Simulation summary

Within r2SCAN+U, orthorhombic chromium vanadate (space group Cmcm) is found to have a volume expansion upon Li insertion of 3.3 %, an average Li intercalation voltage of 2.26 V, an average binding energy of interstitial Li of 2.26 eV atom⁻¹, a lithium atoms accommodated per host formula unit of 1 and a ΔE vs. competing phases (Li-filled host) of 107 meV/atom.
Within r2SCAN+U, MgFeF6 (space group C2/c) is found to have a volume expansion upon Li insertion of 3.5 %, an average Li intercalation voltage of 6.62 V, an average binding energy of interstitial Li of 6.62 eV atom⁻¹, a lithium atoms accommodated per host formula unit of 1 and a ΔE vs. competing phases (Li-filled host) of 13 meV/atom.